First-principles data

Zr2Ni3RhSi4 (P-4m2) by r²SCAN -> compression modulus 191 GPa
CuScOS (P4/nmm) by r²SCAN -> valence-band hole effective mass within the ab plane 0.82 m_0, c-axis hole effective mass 2.9 m_0
Sc6AsP2Se3 (C2/m) by r²SCAN -> heat of formation -1.82 eV/atom
SrY2Zn3 (P4/mmm) by r²SCAN -> first-neighbor distance r(Y–Zn) 3.03 angstrom, first-neighbor distance r(Sr–Zn) 3.38 angstrom
Sc4Pt2Ga (R-3m) by r²SCAN -> hyperbolic bandwidth 0.00 eV, average imaginary part of the interband relative permittivity (800–2500 nm) 34
La4CN (P2/m) by r²SCAN+rVV10 -> (ρλ)_max (worst transport axis) 30.1 ×10⁻¹⁶ Ω m², degree of transport spin polarisation 0.0 %
LaTiS3 (Pnma) by r²SCAN -> Ti quadrupolar coupling constant CQ (absolute value) 28.8 MHz, max. NQR freq. (Ti) 6.14 MHz
RbPuGeS4 (P-1) by HSE06 -> calculated direct band gap 2.88 eV
SnNS (P21/c) by r²SCAN+rVV10 -> hole density-of-states effective mass 1.0 m_0, effective density of states in the valence band at 300 K 2.7e+19 cm^-3, energy spacing of the two uppermost valence bands 0.09 eV
MgRhSi3 (Imm2) by r²SCAN -> mean Bader atomic volume of magnesium 6.4 Å3, mean Bader atomic volume of rhodium 23.4 Å3, mean Bader atomic volume of silicon 16.3 Å3
Ti3Co2Zn (P4/mmm) by r²SCAN -> magnetic moment per atom 0.00 μ_B/atom
Zr2TiNi2Pd2As4 (Pm) by r²SCAN -> (ρλ)_max (worst transport axis) 230 ×10⁻¹⁶ Ω m²
C13H13N3OS (P21) by r²SCAN+rVV10 -> C44 3.3 GPa, C55 1.8 GPa, C66 19.3 GPa, C15 -0.4 GPa, C25 0.6 GPa, C35 -0.6 GPa
YMg6Ag6 (Immm) by r²SCAN -> hyperbolic bandwidth 0.00 eV, average imaginary part of the interband relative permittivity (800–2500 nm) 48
NaBaAsF6 (P312) by r²SCAN -> valence-band hole effective mass within the ab plane 7.8 m_0, c-axis hole effective mass 4.5 m_0
cubic Laves phase ThOs2, 189Os Mössbauer resonance by r²SCAN -> osmium isomer shift δIS (rel. to Ir-189 source) -1.22 mm/s
RbAcTiO4 (P21/m) by r²SCAN -> effective mass of electrons 0.72 m_0
Mg2Ta2Ir3 (R-3m) by r²SCAN -> ε1 at 633 nm 14, ε2 at 633 nm 21
demicheleite-(Cl) (bismuth sulfochloride) by r²SCAN+rVV10 -> Bi 6s electron count per atom (filled states) 1.9, Bi 6s-band center vs. VBM (occupied states) -9.58 eV, Bi 6p electron count per atom (filled states) 2.1, S 3p electron count per atom (filled states) 4.6, S 3p-band center vs. VBM (occupied states) -1.90 eV, Cl 3p electron count per atom (filled states) 5.5
Ca4RhAu (C2/c) by r²SCAN -> N_3d(EF) of Ca in states/(eV·Ca atom) 0.38, N_4d(EF) of Rh in states/(eV·Rh atom) 0.19, N_5d(EF) of Au in states/(eV·Au atom) 0.031
La2NiPdO6 (P21/c) by r²SCAN+U -> mean local plus induced spin moment per Ni atom 2 Bohr magnetons
Eu2Cl5 (C2/c) by r²SCAN+rVV10 -> N_5d(EF) of Eu in states/(eV·Eu atom) 0.023, N_4f(EF) of Eu in states/(eV·Eu atom) 4.92, N_3p(EF) of Cl in states/(eV·Cl atom) 0.081
ScPd2In2 (P-3m1) by r²SCAN -> ε″ (interband, 3 eV) 14, ε″ (interband, 5 eV) 7.7
CaAl2Si3O10 (Cc) by r²SCAN -> heat of formation -3.12 eV/atom